First-principles data

crystal	space group	system	lab value	theory	remark	result
Nb3Mo4	C2/m	(100) surface, 10.1 Å film	-	DFT-PBEsol	-	calculated band gap 0.0 eV
tin silicide SnSi7	Cmm2, #35	-	-	GFN1-xTB (tight binding)	doubtful: the gap is so narrow that the bands may be crossed or inverted	calculated band gap 0.1 eV
Cu2Ga2SSe3	C2, #5	neutral Se vacancy (V_Se) (site 1 of 2), 32-site supercell, all Δμ = 0 relative to the elemental phases	-	rSCAN	doubtful: it includes the strain energy of another functional's geometry	formation energy 2.9 eV
HfNbCN	R3m, #160	Zr substituting for Hf (Zr_Hf), x_Zr = 25%	-	AM05	-	DOS near E_F (about ±0.4 eV) 0.330 states/eV per atom
PbTi3 intermetallic	P63/mmc, #194	(0001) slab, 9.4 Å slab	-	rSCAN	-	work function φ 4.4 eV
ZnHg3S2Te2	P3m1, #156	-	-	DFT-PBEsol	doubtful: the cell and its end members may not have kept one structure	enthalpy of mixing ΔH_mix from the P3m1 end members Zn2STe and Hg2STe 2.002 meV/atom
KNaLi6Pb2O8	P1	-	-	DFT-r2SCAN	-	avg. NN distance (Na) 2.454 Å
LiSi2N3	Cmc21	In substituting for Si, 1 in 12	-	PET-OMat-S (machine-learned potential)	-	substitutional energy 5.2 eV
magnesium titanium tin oxide Mg2TiSnO6	R3, #146	-	-	DFT-PBEsol	-	bulk modulus K 160 GPa
GeBi3SbTe7	P3m1	neutral Sb interstitial, 36-atom cell	-	rev-vdW-DF2	-	calculated max. energy gap near E_F 0.271 eV; calculated HOMO-LUMO gap 0.000 eV
(110) zinc-blende AlAs surface	F-43m, #216	10.0 Å slab	bulk AlAs (zincblende, F-43m): smallest direct gap = 3.03 eV (300 K, excitonic gap, photoluminescence)	r2SCAN+D3(BJ)	-	calculated minimum direct band gap 1.619 eV
indium aluminum oxide InAlO3	R3c, #161	-	-	DFT-r2SCAN	doubtful: it includes the strain energy of another functional's geometry	formation energy per atom -2.5 eV per atom
cadmium tin oxide Cd2SnO4	-	thin film exposing the (010) face, around 10 angstroms thick, outermost cadmium swapped out for zinc	-	HSE06@PBE	-	IP 8.0 eV
tantalum tungsten carbide Ta3W2C5	Immm, #71	-	-	DFT-PBE	-	formation energy per atom -0.3 eV per atom
magnesium zinc cadmium telluride Mg3ZnCd2Te6	Cm, #8	(010) slab, 6.8 Å slab	-	PBEsol+D3	-	conduction band minimum below the vacuum level 3.3 eV
TiW4 intermetallic	C2/m, #12	-	-	PET-OMat-S (machine-learned potential)	-	formation energy per atom -0.1 eV per atom